First-principles data

thermal atomic layer deposition of Mo on Mo(110) from Mo(C6H6)2 and H2O, with Mo(C6H6)2 dosed first (doses: 10 Pa for 2 s then 100 Pa for 10 s, with 5 s purges) was studied in a mean-field microkinetic model on r2SCAN+rVV10//rev-vdW-DF2 (worse than guessing on published processes) (remark: this model missed its lab check; the model has no sink for the precursor's carbon, so any that stays limits growth; saturation is unsure, as dense layers rebuild the surface; no growth of Mo, with solid MoO2 favoured; that may be false, as this functional puts deposition too far uphill; a gap in growth may be false, as a full layer can jam in the model), where its net growth per cycle (GPC) of Mo at 200 °C equals 0.00 atoms/nm² and its net growth per cycle (GPC) of Mo at 300 °C equals 0.00 atoms/nm².

Within r2SCAN+rVV10, wurtzite AlN with Li on 8.33% of the cation sites and P on 8.33% of the cation sites (stress-free, one quasi-random Al40Li4P4N48 cell) is found to have a mean basal-plane Born effective charge of N (⊥ c) of -2.51 e and a mean Born effective charge of nitrogen parallel to the c axis of -2.65 e.